{"compound": "gas-phase Mo(SiH₃)F₅ fragmentation yielding MoF₅ and SiH₃", "method": "B2GP-PLYP-D3(BJ)//ωB97X-D3(BJ)", "remark": "not checked against measurements", "BDE at 0 K [eV]": 1.01}
{"compound": "Ni₆MgSi₆", "space_group": "P6/mmm", "system": "r²SCAN geometry", "method": "LAK", "G/A (ballistic) across (0001) [×10¹⁵ S/m²]": 0.701, "G/A (ballistic) across (101̄0) [×10¹⁵ S/m²]": 0.346, "G/A (ballistic) across (112̄0) [×10¹⁵ S/m²]": 0.350, "G/A (ballistic) across (101̄1) [×10¹⁵ S/m²]": 0.486}
{"compound": "amorphous 1:3:2 indium-gallium-zinc oxide", "system": "Ga atom (bonded to 4 O at 1.81 to 1.88 Å), quenched structure 5, no defects", "method": "LAK on r²SCAN geometries", "remark": "such values missed their lab check; a learned potential made the glass", "nuclear quadrupole coupling constant C_Q of ⁷¹Ga [MHz]": -18.5}
{"compound": "Si(111) whose top-layer Si atoms each carry one H", "system": "etch step (*Si)SiH(OH)2 + H2O(g) → *SiH + SiH(OH)3(g) (H2O breaking the last Si-Si back bond), 1.15 nm^2 surface supercell", "method": "ωB97M-V//r²SCAN+rVV10 with a CCSD(T) cluster correction", "remark": "not checked against measurements", "adsorption energy of the reactant in the initial state, negative when bound [eV]": -0.38, "ΔE_rxn (separated reactants → separated products) [eV]": -0.91, "final-state energy before desorption, relative to the separated reactants [eV]": -1.14, "energy of the desorbed gaseous product relative to its adsorbed state [eV]": 0.23}
{"compound": "isolated neutral Ne–Zr atom pair", "system": "lowest-energy electronic state found", "method": "scalar-relativistic r²SCAN", "energy of the second-lowest electron configuration found relative to the lowest at r = 0.6 Å [eV]": 0.76, "energy of the second-lowest electron configuration found relative to the lowest at r = 0.7 Å [eV]": 0.90, "energy of the second-lowest electron configuration found relative to the lowest at r = 0.8 Å [eV]": 0.14, "energy of the second-lowest electron configuration found relative to the lowest at r = 0.9 Å [eV]": 0.24, "energy of the second-lowest electron configuration found relative to the lowest at r = 1 Å [eV]": 0.68, "energy of the second-lowest electron configuration found relative to the lowest at r = 1.1 Å [eV]": 0.76}
{"compound": "wurtzite Al0.75Sc0.25N with compensating vacancies on 4.17% of the cation sites and compensating vacancies on 4.17% of the N sites", "system": "stress-free, one quasi-random Al34Sc12N46 cell", "method": "DFT (PBEsol)", "piezoelectrically stiffened longitudinal sound velocity along the c axis [km s⁻¹]": 8.17}
{"compound": "PH₃ on clean Ni(111)", "system": "undissociated, 1.20 molecules/nm²", "method": "r²SCAN+rVV10", "remark": "at best metastable, as a reacted form is lower in r2SCAN+rVV10", "minimum P-Ni distance between adsorbate P and surface Ni [Å]": 2.11, "minimum H-Ni distance between adsorbate H and surface Ni [Å]": 1.56, "largest P-H bond length change upon adsorption [Å]": 0.231}
{"compound": "RhCp(CO) adsorbed on Si-terminated MnP-type RhSi(011) (axes b < a < c)", "method": "optB88-vdW//rev-vdW-DF2", "remark": "the same calculation in rev-vdW-DF2 missed its lab check", "E_f (vs. Rh(s), CH₄(g), H₂O(g), H₂(g)) [eV]": 5.97}
{"compound": "N segregated at the Σ9 (221)[11̄0] symmetric tilt grain boundary in bcc Mo", "system": "one impurity atom per 0.89 nm²", "method": "DFT (PBEsol)", "remark": "the same calculation in r2SCAN missed its lab check", "segregation energy at the most stable site, relative to an interstitial site in bulk Mo (negative = favorable segregation) [eV]": -2.35}
{"compound": "amorphous InGaZnO4 of low density (4.75 g/cm³)", "system": "O atom (bonded to 2 In and 1 Ga at 1.89 to 2.04 Å), defect-free, quenched sample 8", "method": "DFT (r2SCAN)", "remark": "such values missed their lab check; a learned potential made the glass", "¹⁷O quadrupole coupling C_Q (eQV_zz/h) [MHz]": 4.61, "electric field gradient asymmetry parameter": 0.27}
{"compound": "5-ML WS₂ with AbA/BaB/AcA/CbC/BcB interlayer registry", "system": "stacking listed bottom to top, anions in uppercase", "method": "r²SCAN+rVV10", "remark": "not checked against measurements", "ΔV (electrostatic potential averaged over atomic sites, layer 2 − layer 1, counted from the bottom) [mV]": 7.2, "interlayer electron transfer from layer 1 up to layer 2 [×10¹² cm⁻²]": -0.10, "ΔV (electrostatic potential averaged over atomic sites, layer 3 − layer 2, counted from the bottom) [mV]": -54.6, "interlayer electron transfer from layer 2 up to layer 3 [×10¹² cm⁻²]": 1.69, "ΔV (electrostatic potential averaged over atomic sites, layer 4 − layer 3, counted from the bottom) [mV]": -55.9, "interlayer electron transfer from layer 3 up to layer 4 [×10¹² cm⁻²]": 1.71}
{"compound": "C at the Ir(111)/TaN(0001) coincidence interface with N-terminated WC-type TaN", "system": "most favourable interstitial site, a single solute atom per 1.02 nm², 16:13 in-plane cell ratio, misoriented by 13.9°, TaN strained 2.7%/2.7%", "method": "DFT (r2SCAN)", "remark": "not checked against measurements; an idealized interface, with no sites tried inside the TaN", "energy change on moving the solute from an interstitial site in bulk Ir to the segregation site [eV]": -1.46}